Computed values

crystal  symmetry  system  functional  remark  ΔV$_{rel}$ (q = -1, E$_F$ = E$_V$) [Å^3]  Ω$_{rel}$ for q = -1 with E$_F$ at the conduction-band minimum [Å^3]
HfO2  Pca21  Sr on Hf's site next to Sr on Hf's site, in its lowest form at each charge  r2SCAN meta-GGA  not checked against measurements  28.1  26.3